DFT results

r²SCAN gives Pd₃Pt₂Sb₂ [C2/m] a 4d-projected local density of states at the Fermi level per eV per palladium atom of 0.27, a 5d-projected local density of states at the Fermi level per eV per platinum atom of 0.37, a 5s-projected local density of states at the Fermi level per eV per antimony atom of 0.086 and a 5p-projected local density of states at the Fermi level per eV per antimony atom of 0.37.
r2SCAN+rVV10 gives Ba₂InSnS₅ [Cmc2₁] a mean atoms-in-molecules (AIM) basin volume for Ba of 26.1 Å3, a mean atoms-in-molecules (AIM) basin volume for In of 18.0 Å3, a mean atoms-in-molecules (AIM) basin volume for Sn of 19.0 Å3 and a mean atoms-in-molecules (AIM) basin volume for S of 29.8 Å3.